Simulation summary

We ran RPBE//rev-vdW-DF2 on the reaction Ta(CH3)3Cl2* → Ta(CH2)(CH3)2Cl2* + H* on Al-terminated Al3Ta(110) precovered with 7.2 Cl per nm² (1.4 nm² cell) (remark: the layer has a lower arrangement that the search missed; the surface itself rearranges; counts from the reactant's rearranged layer; may include a further rebuilding of the surface; a lower path may have been missed) and found that its energy of the transition state relative to the gas-phase reactant is 2.43 eV.
When RuCl4* → RuCl3* + Cl* on Ru(0001) precovered with 4.9 C2H5/nm² (periodic surface cell of 1.02 square nanometres) is calculated with RPBE//rev-vdW-DF2 (remark: the layer has a lower arrangement that the search missed; the barrier may be too high, as the path starts above the reactants' lowest state; the layer rearranges into a higher form than its reference, and a lower one may exist; the search may have missed a lower arrangement of the layer; any barrier to entering the layer is left out), the energy of the transition state relative to the gas-phase reactant is -0.28 eV.